First-principles data

DFT-HSE06 run on Al2CuNi [I-4m2, No. 119] finished: formation energy = -0.40 eV/atom
DFT-PBEsol run on AgCuY [I4mm, No. 107] finished: volume = 18.8 Å³/atom
DFT-HSE06 run on TiZnGa2 [P4/mmm] finished: density of states within about 0.2 eV of the Fermi level = 0.226 states/eV per atom, mean Fermi velocity = 8.268 10⁵ m/s
DFT-r2SCAN run on ordered Mg0.75Hg0.25O [Imm2, No. 44] finished: hole mass (harmonic mean over directions) = 2.013 m_e